Computed values

| crystal | case | method | remark | result |
|---|---|---|---|---|
| clean (101) face of TiO2 in the anatase structure | surface Ti atom (bonded to 5 O; 0.9 Å below the surface's top heavy atom; one of 6 alike) | r²SCAN+rVV10 | - | shortest Ti–O bond 1.77 Å; length of the longest titanium–oxygen bond 2.03 Å |
| TiN(111), with a full layer of O in the places of the next N, and H on one O in three | surface Ti atom (bonded to 3 O, and to 2 O of the adsorbate; 0.9 Å above the adsorbate-free surface's top heavy atom) beside reacted H2O2 (split into 2 × OH (on Ti)), coverage 1.08 per nm² | r²SCAN+rVV10 | an idealized termination; other products may be lower | shortest Ti–O bond 1.84 Å; length of the longest titanium–oxygen bond 2.27 Å; shortest surface–adsorbate Ti–O distance 1.87 Å; longest Ti–O(ads) bond length 1.89 Å |